Calculated properties

crystal; symmetry; functional; result
Al6Fe6Y; Immm; r2SCAN meta-GGA; formation energy -0.33 eV/atom
RhMgF7; Imma; constrained RPA (on PBEsol's bands without spin); "repulsion U in the frontier d bands by constrained RPA 4.5 eV; Hund's coupling J in the frontier d bands by constrained RPA 0.24 eV; ratio U/W of the frontier d bands by constrained RPA 10.25; ratio of the cost of moving an electron between two ions to its orbitals' spread by hopping 11.04"